[HSE] rhombohedral Al3CoNb2 (space group R-3m): formation energy per atom = -0.38 eV/atom
[r²SCAN] rhombohedral Ti2Si5C5Sn2 (space group R3m): formation energy per atom = 0.38 eV/atom
[HSE] cubic PbIr7 (space group Fm-3m) (remark: doubtful: it includes the strain energy of another functional's geometry): formation energy per atom = 0.18 eV/atom
[r²SCAN] monoclinic PdCo3Te8 (space group C2/m): formation energy per atom = -0.22 eV/atom